Computed values

r2SCAN meta-GGA run on tetragonal Ca2AgAl7 (P4mm, tetragonal) finished: electronic density of states near the Fermi level (within about 0.4 eV) = 0.231 states/eV per atom
HSE06 hybrid DFT run on tetragonal TiVC (I-4m2, tetragonal), neutral vacancy on the carbon sublattice (next to 4 Ti and 2 V), 30-atom cell (remark: doubtful: the average over energy may be far from the value at the Fermi level itself, and can even change the other way) finished: electronic density of states near the Fermi level (within about 0.4 eV) = 0.467 states/eV per atom
r²SCAN+SOC run on tetragonal Y2Ru3RhSi4 (P-4m2, tetragonal), neutral native silicon interstitial, 30-atom cell finished: electronic density of states near the Fermi level (within about 0.4 eV) = 0.402 states/eV per atom
r2SCAN meta-GGA run on rhombohedral Pt2CuIn4 (R-3m, rhombohedral) finished: electronic density of states near the Fermi level (within about 0.4 eV) = 0.423 states/eV per atom
DFT-LDA run on tetragonal NbRuIr2 (P4/mmm, tetragonal) finished: electronic density of states near the Fermi level (within about 0.4 eV) = 0.701 states/eV per atom
DFT-LDA run on monoclinic CaMgCu (P2_1/c, monoclinic) finished: electronic density of states near the Fermi level (within about 0.4 eV) = 0.557 states/eV per atom
DFT (PBEsol) run on orthorhombic Sc5Si2As (Fmmm, orthorhombic) (remark: doubtful: it relaxed to a cell whose proportions differ from the given one's by over 8%) finished: electronic density of states near the Fermi level (within about 0.4 eV) = 1.193 states/eV per atom
SOGGA run on CaPdPtGe2 (I-4m2), neutral Ge vacancy, 25-atom cell finished: electronic density of states near the Fermi level (within about 0.4 eV) = 0.437 states/eV per atom
r²SCAN+D3(BJ)-ATM run on monoclinic Ga3AlN2As2 (Pm, monoclinic), neutral arsenic antisite on the nitrogen site (next to 1 Al and 3 Ga), 32-atom cell finished: electronic density of states near the Fermi level (within about 0.4 eV) = 0.075 states/eV per atom
MS-PBEl run on tetragonal Fe4CoNi15 (P4/mmm, tetragonal) finished: electronic density of states near the Fermi level (within about 0.4 eV) = 0.748 states/eV per atom, spin polarization P close to the Fermi level = -61.62 %, highest spin moment of any atom = 3.079 Bohr magnetons
r²SCAN+SOC run on monoclinic HfZrTaSi6 (P2, monoclinic), tantalum-site tungsten, 1 in 4 finished: electronic density of states near the Fermi level (within about 0.4 eV) = 0.246 states/eV per atom
HSE06 hybrid DFT run on MgPd2Cu (P4/mmm) finished: electronic density of states near the Fermi level (within about 0.4 eV) = 0.177 states/eV per atom
r²SCAN+rVV10 run on orthorhombic Ti3SnC (Cmcm, orthorhombic) finished: electronic density of states near the Fermi level (within about 0.4 eV) = 0.636 states/eV per atom
HSE06 hybrid DFT run on hexagonal Sc3Zr3FeBi2 (P-62m, hexagonal), neutral vacancy on the scandium sublattice, 27-atom cell finished: electronic density of states near the Fermi level (within about 0.4 eV) = 0.670 states/eV per atom
HSE06 hybrid DFT run on hexagonal Sr3NiAl3Ge2 (P-62m, hexagonal), aluminum-site tin, 5.56% Sn finished: electronic density of states near the Fermi level (within about 0.4 eV) = 0.315 states/eV per atom
HSE06 hybrid DFT run on six-layer hexagonal BaRuO3, ruthenium-site tin (site 2 of 2), 1 in 6 (remark: doubtful: a missing or small moment may come from starting with too little spin, or none) finished: electronic density of states near the Fermi level (within about 0.4 eV) = 0.372 states/eV per atom